First-principles data

| compound | symmetry | system | functional | remark | result |
|---|---|---|---|---|---|
| Sr24Hf5SbO36 | P-3 | (10-10) surface | r2SCAN | perhaps lowered by a distortion | surface energy 0.96 J/m^2 |
| Ga3PdSr | Cmcm | - | LDA | - | area-weighted mean surface energy from the Wulff construction 1.12 J/m^2; Wulff area fraction of the main facet family 27 %; equilibrium morphology flatness 1.006; particle elongation (Gibbs–Wulff construction) 1.01; Wulff shape sphericity Ψ 0.95; formation energy of a 5 nm nanoparticle -0.496 eV/atom |